Calculated properties

Calculations on the reaction O-H* + AlMe3 → O-AlMe2* + CH4 (AlMe3 = trimethylaluminium) on methylated amorphous SiO2 (a model of SiOCH), with 2.8 Si-CH3 and 1.4 OH per nm² (1.45 nm² cell, gas at 10 Pa) with transition-state theory on optB88-vdW//r²SCAN+rVV10 (remark: r2SCAN+rVV10 missed its lab check on sticking probabilities; one patch of a glass that a learned potential made; the slab may have a lower form) yield an activation energy for reaction out of the adsorbed state from the Arrhenius equation at 250 °C of 0.27 eV, a log10[k(250 °C)/s⁻¹] for the adsorbed precursor state reacting of 10.1, a log10 of the reverse rate constant in s⁻¹ at 250 °C of -4.8 and a log10 of the fraction of impinging molecules that react at 250 °C of 0.0. With transition-state theory on r²SCAN+rVV10, we obtain for the reaction [C4H9S]* + RuCp2 → C5H5* + [C4H9S]Ru(C5H5) (RuCp2 = bis(cyclopentadienyl)ruthenium) at a full inhibitor layer of butanethiol (bound by BuSH → C4H9S* + ½ H2; 5.7 per nm²) on clean Ru(0001) (surface cell area 1.57 nm², p = 10 Pa) (remark: not checked against measurements; a higher saddle may lie on the way; an inhibitor lifts off the surface, over an unknown barrier; from a constrained structure, not a true saddle; includes a rearrangement of the surface; the top may be a constrained point on the way into the layer; with estimated vibrations) an activation energy for reaction out of the adsorbed state from the Arrhenius equation at 250 °C of 4.00 eV, a log10 A (s⁻¹), reaction from the adsorbed state, 250 °C of 12.1, a log10[k(250 °C)/s⁻¹] for the adsorbed precursor state reacting of -26.5 and a log10 of the fraction of impinging molecules that react at 250 °C of -38.9. With transition-state theory on HSE06-D3(BJ)//r²SCAN+rVV10, we obtain for the reaction [C6H5N]H* + Hf(NMe2)4 → [C6H5N]Hf(NMe2)3* + HNMe2 (Hf(NMe2)4 = tetrakis(dimethylamido)hafnium) at a full inhibitor layer of aniline (bound by aniline + OH* → C6H6N* + H2O; 4.2 per nm²) on a-HfO₂ slab with 6.7 surface OH per nm² (surface cell area 1.19 nm², p = 10 Pa) (remark: not checked against measurements; a higher saddle may lie on the way; an unconfirmed saddle; one patch of a glass that a learned potential made; with estimated vibrations) an activation energy for reaction out of the adsorbed state from the Arrhenius equation at 250 °C of 1.89 eV, a log10[k(250 °C)/s⁻¹] for the adsorbed precursor state reacting of -9.2 and a log10 of the fraction of impinging molecules that react at 250 °C of -21.7. Calculations on the reaction C2H3O2* + H2 → AcOH + H* at a full inhibitor layer of acetic acid (bound by AcOH + NH2* → C2H3O2* + NH3; 4.3 per nm²) on amorphous Si3N4 with 4.3 NH2 and 4.3 NH per nm² (1.16 nm² cell, gas at 10 Pa) with transition-state theory on rev-vdW-DF2//r²SCAN+rVV10 (remark: r2SCAN+rVV10 missed its lab check on layers' densities and losses; its edge-sharing tetrahedra may be unusually reactive; one patch of a glass that a learned potential made; the slab has a lower form) yield an activation energy for reaction out of the adsorbed state from the Arrhenius equation at 250 °C of 1.93 eV, a log10[k(250 °C)/s⁻¹] for the adsorbed precursor state reacting of -9.4, a log10 of the reverse rate constant in s⁻¹ at 250 °C of -2.2, an E_A (Arrhenius) for volatile product desorption at 250 °C of 0.57 eV, a log10 of the desorption rate constant of the gaseous product in s⁻¹ at 250 °C of 11.2 and a log10 of the fraction of impinging molecules that react at 250 °C of -22.0. With transition-state theory on rev-vdW-DF2//r²SCAN+rVV10, we obtain for the reaction Hf(NMe2)4 → C8H23HfN4* + H* (by C-H scission; Hf(NMe2)4 = tetrakis(dimethylamido)hafnium) at a full inhibitor layer of trichloro(propyl)silane (bound by Si(nPr)Cl3 → SiC3H7* + 3 Cl*; 1.3 per nm²), less one molecule per cell, on clean W(110) (surface cell area 1.48 nm², p = 10 Pa) (remark: not checked against measurements; the inhibitors move aside, over an unknown barrier; with estimated vibrations) an activation energy for reaction out of the adsorbed state from the Arrhenius equation at 250 °C of 0.36 eV, a log10[k(250 °C)/s⁻¹] for the adsorbed precursor state reacting of 9.7, a log10 of the reverse rate constant in s⁻¹ at 250 °C of 4.3 and a log10 of the fraction of impinging molecules that react at 250 °C of 0.0. With transition-state theory on optB88-vdW//r²SCAN+rVV10, we obtain for the reaction Hf(NMe2)4 → C8H23HfN4* + H* (by C-H scission; Hf(NMe2)4 = tetrakis(dimethylamido)hafnium) at a full inhibitor layer of ethanethiol (bound by EtSH → C2H5S* + ½ H2; 6.1 per nm²), less one molecule per cell, on clean Cu(111) (surface cell area 1.48 nm², p = 10 Pa) (remark: not checked against measurements; an unconfirmed saddle; with estimated vibrations) an activation energy for reaction out of the adsorbed state from the Arrhenius equation at 250 °C of 1.37 eV, a log10[k(250 °C)/s⁻¹] for the adsorbed precursor state reacting of -3.3 and a log10 of the fraction of impinging molecules that react at 250 °C of -14.3. With transition-state theory on HSE06-D3(BJ)//r²SCAN+rVV10, we obtain for the reaction O-H* + BuCCH → O-(BuCCH·H)* (BuCCH = 1-hexyne) on amorphous Al2O3 with 7.2 OH per nm² (1.11 nm² cell, gas at 10 Pa) (remark: r2SCAN+rVV10 missed its lab check on sticking probabilities; includes a surface proton's move; one patch of a glass that a learned potential made; other bonds change too; the slab has a lower form) an activation energy for reaction out of the adsorbed state from the Arrhenius equation at 250 °C of 1.46 eV, a log10[k(250 °C)/s⁻¹] for the adsorbed precursor state reacting of -3.2, a log10 of the reverse rate constant in s⁻¹ at 250 °C of -0.4 and a log10 of the forward turnover frequency in s⁻¹ at 250 °C, neglecting the reverse reaction of -7.7. With transition-state theory on rev-vdW-DF2//r²SCAN+rVV10, we obtain for the reaction [CHO2]* + MoCl5 → Cl* + [CHO2]MoCl4* at a full inhibitor layer of HCOOH (bound by HCOOH → CHO2* + ½ H2; 5.6 per nm²) on bare (100) face of TiN (surface cell area 1.78 nm², p = 10 Pa) (remark: not checked against measurements; each molecule is taken to wait as the bound ion; from a constrained structure, not a true saddle; the adsorbed precursor is ionized, so this holds only at about one per cell; with estimated vibrations) an activation energy for reaction out of the adsorbed state from the Arrhenius equation at 400 °C of 1.22 eV, a log10[k(400 °C)/s⁻¹] for the adsorbed precursor state reacting of 2.2 and a log10 of the forward turnover frequency in s⁻¹ at 400 °C, neglecting the reverse reaction of -3.3.